According to r2SCAN+SOC, CuKSe in P63/mmc, #194 has a spin splitting of the valence band of 0.00 meV, a spin-splitting coefficient α_VB of 0.00 eV Å, a spin-orbit-induced spin splitting in the conduction band of 0.00 meV and a conduction-band spin-splitting coefficient α of 0.00 eV Å. At the r2SCAN+rVV10 level, Ca4Bi3 in I-43d shows an Im ε_inter at ħω = 0.5 eV of 43, an Im ε_inter at ħω = 0.75 eV of 16, an Im ε_inter at ħω = 1 eV of 5.2, an Im ε_inter at ħω = 1.25 eV of 5.4, an Im ε_inter at ħω = 1.5 eV of 3.3 and an Im ε_inter at ħω = 2 eV of 1.9. At the r2SCAN+rVV10 level, Cs3Ge2Br9 in P3m1, #156 shows a minimum Ge–Br interatomic distance of 2.49 angstrom and a minimum Cs–Br interatomic distance of 3.76 angstrom. According to r2SCAN, Zr2Ti5Co2Zn in P4/mbm has an avg. Bader charge (Zr) of 0.59 e, an avg. Bader charge (Ti) of 0.92 e, an avg. Bader charge (Co) of -2.15 e and an avg. Bader charge (Zn) of -1.49 e. At the r2SCAN level, Pt9YSr2 in R-3m, #166 shows an Im ε_inter at ħω = 3 eV of 12 and an Im ε_inter at ħω = 5 eV of 5.7. At the r2SCAN level, Au2Cu5Pt2 in C2/m, #12 shows an electron occupation of the 5d subshell per platinum atom of 9.3, a band center ε_5d − E_F of occupied Pt states of -2.94 eV, an electron occupation of the 3d subshell per copper atom of 9.8, a band center ε_3d − E_F of occupied Cu states of -2.57 eV, an electron occupation of the 5d subshell per gold atom of 9.7 and a band center ε_5d − E_F of occupied Au states of -4.84 eV. According to r2SCAN+rVV10, Ba3Sb2 in P-3m1, #164 has a shear modulus of 13.6 GPa, a Young's modulus (Y) of 35.3 GPa, a Poisson's coefficient ν of 0.30, a ρ of 4.95 g/cm^3, an incompressibility K of 28.6 GPa and a universal anisotropy index A^U of 0.37. According to r2SCAN+rVV10, C17H16HgO2S2 in P21, #4 has a hole effective mass along the b axis of 8.3 mₑ and a m*_h,a of 24 mₑ.